{"formula": "tin sesquiselenide (Sn₂Se₃)", "sg": "R3̄m", "case": "using the Sn₂Te₃ cell parameters", "xc": "r²SCAN+rVV10", "lowest optical phonon at the zone centre (negative if imaginary) [cm⁻¹]": 42.19}
{"formula": "cubic antiperovskite Mg₃NAs", "case": "external pressure of 10 GPa", "xc": "PBEsol0", "calculated smallest direct gap [eV]": 2.987}
{"formula": "LuNbSe4", "sg": "C2/c", "xc": "DFT-HSE06", "calculated smallest direct gap [eV]": 0.665}
{"formula": "LuPd", "sg": "Cmcm", "case": "using the YPd cell parameters", "xc": "DFT-r2SCAN", "density of states within about 0.2 eV of the Fermi level [states/eV per atom]": 0.605, "mean Fermi velocity [10⁵ m/s]": 5.534}
{"formula": "Ba2Ru2RhAuB4", "sg": "C222", "xc": "vdW-DF3-opt2", "density of states within about 0.2 eV of the Fermi level [states/eV per atom]": 0.208}
{"formula": "L12 HfPt₃", "sg": "Pm3̄m", "case": "-2.25% biaxial strain in (001), no Poisson relaxation", "xc": "DFT-PBEsol", "calculated band gap [eV]": 0.00}
{"formula": "AlBP₂", "sg": "P4̄m2", "case": "external pressure of 12 GPa", "xc": "GLLB-SC", "calculated smallest direct gap [eV]": 1.084}
{"formula": "CsRbCdBe2O4", "sg": "Cm", "xc": "DFT-PBEsol", "static permittivity": 16.6}